Calculated properties

r2SCAN with a full core hole gives an O atom (neighbours Ga at 1.82 Å (which has 4 O), Ga at 1.85 Å (4 O), In at 2.29 Å (5 O)) in low-density non-crystalline InGaZnO4 (mass density 5.24 g/cm³) (defect-free quenched configuration #3, spectral broadening 1 eV, measured ZnO peak used as the energy calibration standard) (remark: not checked against measurements; a learned potential made the glass) a maximum cross-section σ_max of the 1st of 2 O K-edge absorption peaks of 0.88 Mb and a cross section at the 2nd of 2 maxima in the O K-edge NEXAFS of 1.01 Mb.
DFT-HSE06 predicts that an O vacancy near the interface of Si4O5N2 on Si(001) (0.4 Å into the amorphous Si4O5N2 from interface 2, at a site bonded to 2 Si) (remark: one site in one model; shallow levels aren't counted) has a stable charge state throughout the Si band gap of 0.00 e.
DFT-r2SCAN gives a single Ga atom inserted into an amorphous SiCN:H network with 21 at.% H (charge +3 e, most stable site in each amorphous cell, cell-averaged) (remark: this method missed its lab check; the glass is a bond-switching model; the guest binds to a flaw of the glass in some cells) a distance between Ga and the closest atom of 1.80 Å.
HSE06 + transition-state theory with a kT/h prefactor predicts that a C dangling bond (backed by three Si) near the interface of SiO2 on the polar faces of 4H-SiC (model 3) (0.7 Å into the 4H-SiC from interface 2, the C face, (000-1), of 4H-SiC against SiO2, total charge 0, reaction: C• + H2 → C-H + H) (remark: one path at one site in one model; this method missed its lab check) has a log10 of the ZPE-corrected forward rate constant in s⁻¹ at 125 °C of 10.6, a log10 of the ZPE-corrected forward rate constant in s⁻¹ at 400 °C of 11.8, a base-10 logarithm of the reverse rate constant (s⁻¹) including zero-point energy at 125 °C of 10.9 and a base-10 logarithm of the reverse rate constant (s⁻¹) including zero-point energy at 400 °C of 11.9.